Computed values

- gamma-Ti3O5 (space group C2/c): r2SCAN meta-GGA density ρ 4.35 g/cm3, decomposition energy ΔE_d (compound minus competing phases) 7 meV atom⁻¹, electronic DOS g(E_F) 0.47 per eV per atom [observed: density = 4.35 g/cm³ (γ, monoclinic, X-ray density)]
- tetragonal Ti3Cu4Al2 (space group I4/mmm, no. 139): r2SCAN meta-GGA density ρ 5.97 g/cm3, decomposition energy ΔE_d (compound minus competing phases) 97 meV atom⁻¹, cohesive energy 4.31 eV per atom, electronic DOS g(E_F) 0.33 per eV per atom
- triclinic copper(II) orthovanadate (Cu3V2O8) (space group P-1, no. 2): r²SCAN+U density ρ 5.07 g/cm3, decomposition energy ΔE_d (compound minus competing phases) 30 meV atom⁻¹ [observed: density = 4.5 g/cm³ (mcbirneyite, calculated from X-ray cell)]
- NdScSb (space group I4/mmm): r2SCAN meta-GGA density ρ 6.24 g/cm3, decomposition energy ΔE_d (compound minus competing phases) -51 meV atom⁻¹, electronic DOS g(E_F) 0.88 per eV per atom